Computed values

Q: What does DFT (LDA) give for Sc6Ti2O13 (space group #38)?
A: The ρ_calc is 3.70 g/cm3 and the energy above the lowest-energy combination of other phases is 41 meV/atom.

Experimentally, Be2SiO4 (phenakite, R-3) has a density of 2.98 g/cm³ (measured specific gravity).
Q: What does DFT-r2SCAN give for Be2SiO4 (space group #7)?
A: The ρ_calc is 3.00 g/cm3, the energy above the lowest-energy combination of other phases is 75 meV/atom and the cohesive energy per atom is 6.31 eV/atom.

Q: What does DFT-r2SCAN give for YSiI (space group P-3m1)?
A: The ρ_calc is 4.73 g/cm3, the energy above the lowest-energy combination of other phases is -1 meV/atom, the cohesive energy per atom is 4.50 eV/atom and the DOS at E_F is 0.25 per eV per atom.

Q: What does DFT-r2SCAN give for RbCo2Sb2 (space group #139)?
A: The ρ_calc is 5.76 g/cm3, the energy above the lowest-energy combination of other phases is 167 meV/atom, the cohesive energy per atom is 3.16 eV/atom and the DOS at E_F is 0.38 per eV per atom.

Task: estimate the DFT-r2SCAN result for Zr8Re (space group #148).
Answer: ρ_calc 7.61 g/cm3, energy above the lowest-energy combination of other phases 14 meV/atom, cohesive energy per atom 5.96 eV/atom and DOS at E_F 1.20 per eV per atom

Q: What does DFT-r2SCAN give for K2GeH3 (space group P3m1)?
A: The ρ_calc is 1.44 g/cm3, the energy above the lowest-energy combination of other phases is 133 meV/atom, the cohesive energy per atom is 2.20 eV/atom and the DOS at E_F is 0.21 per eV per atom.

Task: estimate the DFT-r2SCAN result for Y9Sn4Se10 (space group #8).
Answer: ρ_calc 5.63 g/cm3, energy above the lowest-energy combination of other phases 71 meV/atom, cohesive energy per atom 4.99 eV/atom and DOS at E_F 0.24 per eV per atom

Task: estimate the DFT-r2SCAN result for HfZr5N5 (space group #12).
Answer: ρ_calc 8.13 g/cm3, energy above the lowest-energy combination of other phases 15 meV/atom, cohesive energy per atom 7.13 eV/atom and DOS at E_F 0.40 per eV per atom

Task: estimate the r²SCAN+rVV10 result for La3YSb4Te4 (space group #6).
Answer: ρ_calc 6.83 g/cm3, energy above the lowest-energy combination of other phases 11 meV/atom, cohesive energy per atom 4.63 eV/atom and DOS at E_F 0.06 per eV per atom

Task: estimate the r²SCAN+rVV10 result for Lu2SnO (space group #129).
Answer: ρ_calc 9.93 g/cm3, energy above the lowest-energy combination of other phases 49 meV/atom, cohesive energy per atom 5.91 eV/atom and DOS at E_F 0.12 per eV per atom

Task: estimate the r²SCAN+rVV10 result for Ba3MgTe2S3 (space group #176).
Answer: ρ_calc 4.72 g/cm3, energy above the lowest-energy combination of other phases 117 meV/atom and cohesive energy per atom 4.35 eV/atom

In experiments on Sc2S3 (Fddd), the density is 2.91 g/cm³ and the cohesive energy is 5.71 eV per atom (heats of formation).
Task: estimate the r²SCAN+rVV10 result for Sc2S3 (space group Fddd).
Answer: ρ_calc 2.94 g/cm3, energy above the lowest-energy combination of other phases -112 meV/atom and cohesive energy per atom 5.75 eV/atom

Q: What does r²SCAN+rVV10 give for SrSn4Te5 (space group #79)?
A: The ρ_calc is 6.02 g/cm3, the energy above the lowest-energy combination of other phases is 28 meV/atom and the cohesive energy per atom is 3.44 eV/atom.

Task: estimate the DFT-PBEsol result for Ni4Be5Si2 (space group #164).
Answer: ρ_calc 5.24 g/cm3, energy above the lowest-energy combination of other phases 26 meV/atom and DOS at E_F 0.28 per eV per atom

Q: What does DFT-r2SCAN give for Cu3TaTe4 (space group P-43m)?
A: The ρ_calc is 6.91 g/cm3, the energy above the lowest-energy combination of other phases is -92 meV/atom and the cohesive energy per atom is 3.91 eV/atom.

Measurements on KReO4 (I41/a) find a density of 4.68 g/cm³ (tetragonal).
Task: estimate the r²SCAN+rVV10 result for KReO4 (space group I41/a).
Answer: ρ_calc 4.91 g/cm3, energy above the lowest-energy combination of other phases -206 meV/atom and cohesive energy per atom 5.45 eV/atom